Crystal & Space group & Theory & Result & lab value \\
\hline
Ga$_2$S$_3$ & #44 & HSE06 hybrid DFT & theoretical direct gap E$_g$,dir 2.767 eV & Ga2S3 (α, monoclinic, Cc): optical gap 3.44 eV \\
ordered In$_{0.5}$Al$_{1.5}$Ru & #123 & DFT-LDA & density of states within about 0.2 eV of the Fermi energy 0.284 states/eV per atom & - \\